Simulation summary

We ran r²SCAN on NH4LuP2O7 (P21/c) and found that its 2p orbital population per N atom (occupied states) is 4.2, its DOS-weighted average of E − E_VBM over occupied N 2p states is -7.12 eV, its 1s orbital population per H atom (occupied states) is 0.4, its DOS-weighted average of E − E_VBM over occupied H 1s states is -7.17 eV, its 5d orbital population per Lu atom (occupied states) is 1.2 and its DOS-weighted average of E − E_VBM over occupied Lu 5d states is -3.34 eV. We ran r²SCAN on Y12Co5Bi (Immm) and found that its 4d orbital population per Y atom (occupied states) is 2.1, its centre of gravity of the occupied Y 4d states with respect to the Fermi energy is -1.53 eV, its 3d orbital population per Co atom (occupied states) is 7.9, its centre of gravity of the occupied Co 3d states with respect to the Fermi energy is -1.89 eV, its 6s orbital population per Bi atom (occupied states) is 1.6 and its centre of gravity of the occupied Bi 6s states with respect to the Fermi energy is -11.35 eV. When Zr5Ga2Sn (I4/mcm, tetragonal) is calculated with r²SCAN, the 4d orbital population per Zr atom (occupied states) is 3.0, the centre of gravity of the occupied Zr 4d states with respect to the Fermi energy is -1.56 eV, the 4s orbital population per Ga atom (occupied states) is 1.1, the centre of gravity of the occupied Ga 4s states with respect to the Fermi energy is -6.58 eV, the 4p orbital population per Ga atom (occupied states) is 2.5 and the centre of gravity of the occupied Ga 4p states with respect to the Fermi energy is -2.13 eV. When FrZnAmSe3 (Cmcm, orthorhombic) is calculated with r2SCAN+rVV10, the 3d orbital population per Zn atom (occupied states) is 10, the centre of gravity of the occupied Zn 3d states with respect to the Fermi energy is -7.09 eV, the 6d orbital population per Am atom (occupied states) is 2.1, the 5f orbital population per Am atom (occupied states) is 6.4, the centre of gravity of the occupied Am 5f states with respect to the Fermi energy is -0.87 eV and the 4p orbital population per Se atom (occupied states) is 4.8. When La4Cu2ZnMoO12 (C2/m, monoclinic) is calculated with r2SCAN+U, the 3d orbital population per Zn atom (occupied states) is 9.9, the DOS-weighted average of E − E_VBM over occupied Zn 3d states is -5.04 eV, the 4d orbital population per Mo atom (occupied states) is 3.3, the DOS-weighted average of E − E_VBM over occupied Mo 4d states is -4.95 eV, the 2p orbital population per O atom (occupied states) is 4.9 and the DOS-weighted average of E − E_VBM over occupied O 2p states is -2.30 eV. When 2H-AgFeO2 (P63/mmc) is calculated with r2SCAN+U, the 4d orbital population per Ag atom (occupied states) is 9.7, the DOS-weighted average of E − E_VBM over occupied Ag 4d states is -3.20 eV, the 3d orbital population per Fe atom (occupied states) is 5.6, the DOS-weighted average of E − E_VBM over occupied Fe 3d states is -6.20 eV, the 2p orbital population per O atom (occupied states) is 5.2 and the DOS-weighted average of E − E_VBM over occupied O 2p states is -3.46 eV. When Hf6NiGe2 (P-62m, hexagonal) is calculated with r²SCAN, the 4p orbital population per Ge atom (occupied states) is 3.1 and the centre of gravity of the occupied Ge 4p states with respect to the Fermi energy is -2.88 eV. When Ti2PdPt5 (Pbam, orthorhombic) is calculated with r²SCAN, the 3d orbital population per Ti atom (occupied states) is 2.7, the centre of gravity of the occupied Ti 3d states with respect to the Fermi energy is -3.46 eV, the 4d orbital population per Pd atom (occupied states) is 9.2, the centre of gravity of the occupied Pd 4d states with respect to the Fermi energy is -3.80 eV, the 5d orbital population per Pt atom (occupied states) is 9.0 and the centre of gravity of the occupied Pt 5d states with respect to the Fermi energy is -4.17 eV. When Ti6Sn2N (P-3m1, trigonal) is calculated with r²SCAN, the 3d orbital population per Ti atom (occupied states) is 2.9, the centre of gravity of the occupied Ti 3d states with respect to the Fermi energy is -1.53 eV, the 5s orbital population per Sn atom (occupied states) is 1.4, the centre of gravity of the occupied Sn 5s states with respect to the Fermi energy is -8.37 eV, the 5p orbital population per Sn atom (occupied states) is 3.3 and the centre of gravity of the occupied Sn 5p states with respect to the Fermi energy is -3.09 eV. We ran r²SCAN on Pd3AuIn (Cmcm, orthorhombic) and found that its 5p orbital population per In atom (occupied states) is 2.0 and its centre of gravity of the occupied In 5p states with respect to the Fermi energy is -3.70 eV. When ScHf4Zr4 (I4/mmm, tetragonal) is calculated with r²SCAN, the 3d orbital population per Sc atom (occupied states) is 1.7, the centre of gravity of the occupied Sc 3d states with respect to the Fermi energy is -1.19 eV, the 5d orbital population per Hf atom (occupied states) is 3.0, the centre of gravity of the occupied Hf 5d states with respect to the Fermi energy is -1.51 eV, the 4d orbital population per Zr atom (occupied states) is 3.2 and the centre of gravity of the occupied Zr 4d states with respect to the Fermi energy is -1.34 eV. We ran r²SCAN on Y3Co2Si7 (Amm2) and found that its 4d orbital population per Y atom (occupied states) is 2.4, its centre of gravity of the occupied Y 4d states with respect to the Fermi energy is -3.03 eV, its 3d orbital population per Co atom (occupied states) is 8.1, its centre of gravity of the occupied Co 3d states with respect to the Fermi energy is -2.23 eV, its 3p orbital population per Si atom (occupied states) is 2.8 and its centre of gravity of the occupied Si 3p states with respect to the Fermi energy is -3.68 eV. We ran r2SCAN+U+rVV10 on KAgMnBr6 (P312, trigonal) and found that its 3p orbital population per K atom (occupied states) is 6.0, its DOS-weighted average of E − E_VBM over occupied K 3p states is -12.29 eV, its 4d orbital population per Ag atom (occupied states) is 9.5, its DOS-weighted average of E − E_VBM over occupied Ag 4d states is -3.87 eV, its 3d orbital population per Mn atom (occupied states) is 5.2 and its DOS-weighted average of E − E_VBM over occupied Mn 3d states is -3.26 eV. We ran r²SCAN on TiCuAu (I4mm, tetragonal) and found that its 3d orbital population per Ti atom (occupied states) is 3.0, its centre of gravity of the occupied Ti 3d states with respect to the Fermi energy is -2.19 eV, its 3d orbital population per Cu atom (occupied states) is 9.7, its centre of gravity of the occupied Cu 3d states with respect to the Fermi energy is -3.40 eV, its 5d orbital population per Au atom (occupied states) is 9.6 and its centre of gravity of the occupied Au 5d states with respect to the Fermi energy is -5.69 eV. When KLiN2H4S2O6 (P21, monoclinic) is calculated with r²SCAN, the 3p orbital population per S atom (occupied states) is 1.3, the DOS-weighted average of E − E_VBM over occupied S 3p states is -6.22 eV, the 2p orbital population per O atom (occupied states) is 4.9 and the DOS-weighted average of E − E_VBM over occupied O 2p states is -2.65 eV. We ran r²SCAN on V4InAlN2 (P-6m2) and found that its 3p orbital population per Al atom (occupied states) is 2.3, its centre of gravity of the occupied Al 3p states with respect to the Fermi energy is -3.51 eV, its 2p orbital population per N atom (occupied states) is 4.1 and its centre of gravity of the occupied N 2p states with respect to the Fermi energy is -6.33 eV. We ran r2SCAN+rVV10 on CsLiAuSb (R3m, rhombohedral) and found that its 5p orbital population per Sb atom (occupied states) is 4.4 and its centre of gravity of the occupied Sb 5p states with respect to the Fermi energy is -3.05 eV. We ran r²SCAN on CrFeRh (I4mm, tetragonal) and found that its 3d orbital population per Cr atom (occupied states) is 5.0, its centre of gravity of the occupied Cr 3d states with respect to the Fermi energy is -2.31 eV, its 3d orbital population per Fe atom (occupied states) is 6.5, its centre of gravity of the occupied Fe 3d states with respect to the Fermi energy is -3.76 eV, its 4d orbital population per Rh atom (occupied states) is 8.4 and its centre of gravity of the occupied Rh 4d states with respect to the Fermi energy is -2.97 eV. We ran r²SCAN on TiPd3Al (Cmcm) and found that its 3d orbital population per Ti atom (occupied states) is 2.7, its centre of gravity of the occupied Ti 3d states with respect to the Fermi energy is -2.45 eV, its 4d orbital population per Pd atom (occupied states) is 9.3, its centre of gravity of the occupied Pd 4d states with respect to the Fermi energy is -3.54 eV, its 3p orbital population per Al atom (occupied states) is 2.4 and its centre of gravity of the occupied Al 3p states with respect to the Fermi energy is -3.41 eV. When Sr2CaTaO6 (P21/c, monoclinic) is calculated with r²SCAN, the 5d orbital population per Ta atom (occupied states) is 2.3, the centre of gravity of the occupied Ta 5d states with respect to the Fermi energy is -3.08 eV, the 2p orbital population per O atom (occupied states) is 5.1 and the centre of gravity of the occupied O 2p states with respect to the Fermi energy is -1.59 eV. When AgGe2O2(AsO4) (C2/c) is calculated with r²SCAN, the 4s orbital population per As atom (occupied states) is 1.5, the DOS-weighted average of E − E_VBM over occupied As 4s states is -7.71 eV, the 4p orbital population per As atom (occupied states) is 1.6, the DOS-weighted average of E − E_VBM over occupied As 4p states is -4.79 eV, the 2p orbital population per O atom (occupied states) is 5.0 and the DOS-weighted average of E − E_VBM over occupied O 2p states is -4.00 eV. We ran r²SCAN on TiNbMoAl (P4mm, tetragonal) and found that its 3p orbital population per Al atom (occupied states) is 2.4 and its centre of gravity of the occupied Al 3p states with respect to the Fermi energy is -2.69 eV. We ran r²SCAN on Cu7P12S9Cl7 (P63mc, hexagonal) and found that its 3d orbital population per Cu atom (occupied states) is 9.7, its DOS-weighted average of E − E_VBM over occupied Cu 3d states is -1.76 eV, its 3p orbital population per P atom (occupied states) is 3.2, its 3p orbital population per S atom (occupied states) is 4.2, its 3p orbital population per Cl atom (occupied states) is 5.6 and its DOS-weighted average of E − E_VBM over occupied Cl 3p states is -3.30 eV. We ran r²SCAN on Rh2Ga13 (P-1, triclinic) and found that its 4d orbital population per Rh atom (occupied states) is 8.4, its centre of gravity of the occupied Rh 4d states with respect to the Fermi energy is -3.18 eV, its 4s orbital population per Ga atom (occupied states) is 1.1, its centre of gravity of the occupied Ga 4s states with respect to the Fermi energy is -6.23 eV, its 4p orbital population per Ga atom (occupied states) is 1.9 and its centre of gravity of the occupied Ga 4p states with respect to the Fermi energy is -4.19 eV. We ran r²SCAN on Sc4ZrGa5 (P4/mmm, tetragonal) and found that its 3d orbital population per Sc atom (occupied states) is 1.9, its centre of gravity of the occupied Sc 3d states with respect to the Fermi energy is -1.84 eV, its 4d orbital population per Zr atom (occupied states) is 3.2, its centre of gravity of the occupied Zr 4d states with respect to the Fermi energy is -1.93 eV, its 4s orbital population per Ga atom (occupied states) is 1.2 and its centre of gravity of the occupied Ga 4s states with respect to the Fermi energy is -6.64 eV. When HgPtCl6 (C2/c, monoclinic) is calculated with r2SCAN+rVV10, the 5d orbital population per Hg atom (occupied states) is 10, the DOS-weighted average of E − E_VBM over occupied Hg 5d states is -5.33 eV, the 5d orbital population per Pt atom (occupied states) is 8.0, the DOS-weighted average of E − E_VBM over occupied Pt 5d states is -3.58 eV, the 3p orbital population per Cl atom (occupied states) is 5.4 and the DOS-weighted average of E − E_VBM over occupied Cl 3p states is -2.07 eV. When In3Ga2Sn3 (Immm, orthorhombic) is calculated with r²SCAN, the 4p orbital population per Ga atom (occupied states) is 1.8, the centre of gravity of the occupied Ga 4p states with respect to the Fermi energy is -3.96 eV, the 5s orbital population per Sn atom (occupied states) is 1.6, the centre of gravity of the occupied Sn 5s states with respect to the Fermi energy is -6.42 eV, the 5p orbital population per Sn atom (occupied states) is 2.3 and the centre of gravity of the occupied Sn 5p states with respect to the Fermi energy is -3.20 eV. We ran r²SCAN on YHgPb2 (P4/mmm, tetragonal) and found that its 4d orbital population per Y atom (occupied states) is 2.2, its centre of gravity of the occupied Y 4d states with respect to the Fermi energy is -2.37 eV, its 5d orbital population per Hg atom (occupied states) is 9.9, its centre of gravity of the occupied Hg 5d states with respect to the Fermi energy is -7.54 eV, its 6s orbital population per Pb atom (occupied states) is 1.7 and its centre of gravity of the occupied Pb 6s states with respect to the Fermi energy is -8.69 eV. We ran r2SCAN+U on YNiF6 (P-1, triclinic) and found that its 4d orbital population per Y atom (occupied states) is 0.9, its DOS-weighted average of E − E_VBM over occupied Y 4d states is -3.04 eV, its 3d orbital population per Ni atom (occupied states) is 7.8, its DOS-weighted average of E − E_VBM over occupied Ni 3d states is -3.25 eV, its 2p orbital population per F atom (occupied states) is 5.6 and its DOS-weighted average of E − E_VBM over occupied F 2p states is -2.55 eV. We ran r2SCAN+rVV10 on Y2SnBi (Cmcm, orthorhombic) and found that its 4d orbital population per Y atom (occupied states) is 2.0, its 5s orbital population per Sn atom (occupied states) is 1.4, its centre of gravity of the occupied Sn 5s states with respect to the Fermi energy is -7.55 eV, its 5p orbital population per Sn atom (occupied states) is 3.0, its centre of gravity of the occupied Sn 5p states with respect to the Fermi energy is -2.36 eV and its 6s orbital population per Bi atom (occupied states) is 1.6. We ran r²SCAN on CaSn2O5 (Cmcm) and found that its 5s orbital population per Sn atom (occupied states) is 0.7, its DOS-weighted average of E − E_VBM over occupied Sn 5s states is -6.08 eV, its 5p orbital population per Sn atom (occupied states) is 0.9, its DOS-weighted average of E − E_VBM over occupied Sn 5p states is -3.25 eV, its 2p orbital population per O atom (occupied states) is 5.1 and its DOS-weighted average of E − E_VBM over occupied O 2p states is -1.77 eV. When K4Na2SbAs (P-6m2, hexagonal) is calculated with r2SCAN+rVV10, the 4s orbital population per As atom (occupied states) is 1.8, the DOS-weighted average of E − E_VBM over occupied As 4s states is -8.68 eV, the 4p orbital population per As atom (occupied states) is 4.7 and the DOS-weighted average of E − E_VBM over occupied As 4p states is -0.56 eV.